First-principles data

ordered GeS0.25Se0.5Te0.25 (R3m, no. 160) by r2SCAN+rVV10+SOC => E_form -0.1 eV/atom
Zn3N2 (zinc nitride) (R-3c, no. 167) by HSE06 => calculated energy gap 1.0 eV [lab value: Zn3N2 (Ia-3): optical gap 1.52 eV (film, direct transition assumed, optical absorption)]
LiOsCl6 (R-3m), at 1 GPa by PBEsol (remark: doubtful: the cells may be in different spin or electronic states, so their differences needn't come from the stated change) => net spin moment 0.4 μ_B/atom
Al3 Ge2 Nb1 O14 Sr3 (P321, no. 150) by PBEsol => calculated energy gap 3.9 eV
Ag1 O2 P1 S2 Zn1 (C2, no. 5) by HSE06 => calculated energy gap 3.3 eV
TiCu3 intermetallic (Pm-3m, no. 221) by PBEsol => E_form 0.1 eV/atom
In2 Li2 S6 Si1 (Cc, no. 9) by r2SCAN => Voigt–Reuss–Hill shear modulus 18.79 GPa, Hill-averaged Young's modulus 46.69 GPa, ν_VRH 0.242, longitudinal sound velocity vl (polycrystalline) 4.199 km/s, transverse sound velocity vt of the polycrystalline aggregate 2.448 km/s
rhodium telluride Rh3Te4 (C2/m, no. 12), on the lattice of Ti3Te4 by LDA => density of states within about 0.2 eV of the Fermi energy 0.473 states/eV per atom